First-principles data

Task: estimate the mBEEF result for MoFe<sub>2</sub>ScN in P4/mmm (at the lattice parameters of MoFe<sub>2</sub>GaN).
Answer: N(E) within ~0.2 eV of E<sub>F</sub> 0.479 states/eV per atom, spin polarisation in the vicinity of the Fermi level -69.88 % and maximum spin magnetic moment on a single atom 2.141 Bohr magnetons

Q: What does LDA give for Pt<sub>3</sub>Zn in P4/mmm?
A: The N(E) within ~0.2 eV of E<sub>F</sub> is 0.976 states/eV per atom and the avg. Fermi velocity v<sub>F</sub> is 4.006 10⁵ m/s.

Q: What does HSE06 give for C54 TiSi2 in Fddd (-1.2% uniaxial strain along [100])?
A: The N(E) within ~0.2 eV of E<sub>F</sub> is 0.288 states/eV per atom, the strain energy E<sub>s</sub> is 1.933 meV/atom and the axial stress under uniaxial loading (tensile positive) is -3.797 GPa.

Q: What does HSE06 give for Ru2Rh in C2/c?
A: The N(E) within ~0.2 eV of E<sub>F</sub> is 0.670 states/eV per atom.

Q: What does HSE06 give for Cu<sub>2</sub>HfAs<sub>2</sub> in P-3m1?
A: The N(E) within ~0.2 eV of E<sub>F</sub> is 0.097 states/eV per atom, the polycrystalline shear modulus in the Voigt-Reuss-Hill approximation is 53.83 GPa, the Young's modulus (Voigt–Reuss–Hill average) is 139.4 GPa, the elastic tensor component C<sub>11</sub> is 198.1 GPa, the elastic tensor component C<sub>12</sub> is 77.16 GPa and the elastic tensor component C<sub>13</sub> is 71.95 GPa.

Q: What does LDA give for Mo<sub>2</sub>Ge in P4/nmm?
A: The N(E) within ~0.2 eV of E<sub>F</sub> is 0.825 states/eV per atom.

Q: What does PBEsol give for HfPtGe in P63mc?
A: The N(E) within ~0.2 eV of E<sub>F</sub> is 0.243 states/eV per atom, the polycrystalline shear modulus in the Voigt-Reuss-Hill approximation is 64.66 GPa, the Young's modulus (Voigt–Reuss–Hill average) is 170.7 GPa, the relative total energy (F-43m phase taken as zero) is 63.06 meV/atom, the Poisson's ratio (Voigt–Reuss–Hill average) is 0.320 and the longitudinal sound speed in the polycrystalline material is 4.137 km/s.

Q: What does r2SCAN give for Zn5Ge in C2/m (on the lattice of Pd5Ge)?
A: The N(E) within ~0.2 eV of E<sub>F</sub> is 0.308 states/eV per atom.

Task: estimate the HISS result for Cu<sub>3</sub>In<sub>4</sub> in R-3m.
Answer: N(E) within ~0.2 eV of E<sub>F</sub> 0.253 states/eV per atom

Task: estimate the r2SCAN result for Ti<sub>2</sub>NiB<sub>2</sub> in Cmmm.
Answer: N(E) within ~0.2 eV of E<sub>F</sub> 0.611 states/eV per atom

Task: estimate the HSE06 result for GeSi<sub>6</sub>C in P3m1 (+1.5% (0001) biaxial strain, out-of-plane dimension fixed).
Answer: N(E) within ~0.2 eV of E<sub>F</sub> 0.030 states/eV per atom, strain energy E<sub>s</sub> 6.119 meV/atom and ⟨σ<sub>∥</sub>⟩ (tension positive) 3.547 GPa

Q: What does PBEsol give for trigonal BaSi2 in P-3m1 (+1.8% shear strain between [0001] and [1-100])?
A: The N(E) within ~0.2 eV of E<sub>F</sub> is 0.378 states/eV per atom, the avg. Fermi velocity v<sub>F</sub> is 5.736 10⁵ m/s, the free-carrier plasma energy averaged over all directions is 4.110 eV, the orientation-averaged ρλ product is 20.10 10⁻¹⁶ Ω m², the strain energy E<sub>s</sub> is 1.301 meV/atom and the shear stress τ is 0.957 GPa.

Q: What does r²SCAN+SOC give for Mn<sub>2</sub>IrGe in P4/mmm?
A: The N(E) within ~0.2 eV of E<sub>F</sub> is 0.436 states/eV per atom, the maximum spin magnetic moment on a single atom is 3.634 Bohr magnetons and the maximum absolute local orbital moment is 0.027 Bohr magnetons.

Q: What does r²SCAN-L give for Ni<sub>2</sub>Zn<sub>2</sub>Ge in P-3m1 (remark: doubtful: the average over energy may be far from the value at the Fermi level itself, and can even change the other way)?
A: The N(E) within ~0.2 eV of E<sub>F</sub> is 0.452 states/eV per atom.

Q: What does HSE06 give for AuSi in Pnma (at the lattice parameters of AuAl)?
A: The N(E) within ~0.2 eV of E<sub>F</sub> is 0.333 states/eV per atom.

Q: What does optB86b-vdW give for NbV<sub>2</sub>CN<sub>2</sub> in Amm2 (at the lattice parameters of NbMo<sub>2</sub>CN<sub>2</sub>)?
A: The N(E) within ~0.2 eV of E<sub>F</sub> is 0.656 states/eV per atom.

Q: What does HSE06 give for La<sub>3</sub>SnO in Pm-3m (+1.6% (001) biaxial strain, out-of-plane dimension fixed)?
A: The N(E) within ~0.2 eV of E<sub>F</sub> is 0.789 states/eV per atom, the strain energy E<sub>s</sub> is 6.771 meV/atom and the ⟨σ<sub>∥</sub>⟩ (tension positive) is 2.549 GPa.

Task: estimate the PBEsol result for Ta<sub>3</sub>Nb<sub>5</sub>Pt<sub>2</sub> in Amm2.
Answer: N(E) within ~0.2 eV of E<sub>F</sub> 1.068 states/eV per atom

Q: What does HSE06 give for Ni<sub>3</sub>In<sub>2</sub>Sn in P6/mmm?
A: The N(E) within ~0.2 eV of E<sub>F</sub> is 0.380 states/eV per atom.

Q: What does PBEsol give for RuIrNiAl3 in P3m1 (on the lattice of RuCoNiAl3)?
A: The N(E) within ~0.2 eV of E<sub>F</sub> is 0.411 states/eV per atom, the free-carrier plasma energy averaged over all directions is 4.702 eV, the in-plane Drude plasma frequency is 4.695 eV, the c-axis unscreened plasma energy is 4.715 eV, the orientation-averaged ρλ product is 13.62 10⁻¹⁶ Ω m² and the ab-plane ρ × λ is 13.26 10⁻¹⁶ Ω m².

Q: What does PBEsol give for SrPtGa<sub>3</sub> in I4mm (at p = 5 GPa)?
A: The N(E) within ~0.2 eV of E<sub>F</sub> is 0.393 states/eV per atom.

Q: What does optB88-vdW give for Ti<sub>4</sub>NiZn in P4/mmm?
A: The N(E) within ~0.2 eV of E<sub>F</sub> is 0.867 states/eV per atom.

Task: estimate the WC result for CuPd<sub>2</sub>In in Fm-3m (at the lattice parameters of HfPd<sub>2</sub>In).
Answer: N(E) within ~0.2 eV of E<sub>F</sub> 0.460 states/eV per atom and avg. Fermi velocity v<sub>F</sub> 7.428 10⁵ m/s

Q: What does LDA give for HfTiZnIn in P4mm (under biaxial strain of -1.2% in the (001) plane)?
A: The N(E) within ~0.2 eV of E<sub>F</sub> is 0.867 states/eV per atom, the avg. Fermi velocity v<sub>F</sub> is 2.980 10⁵ m/s, the strain energy E<sub>s</sub> is 3.061 meV/atom and the ⟨σ<sub>∥</sub>⟩ (tension positive) is -2.273 GPa.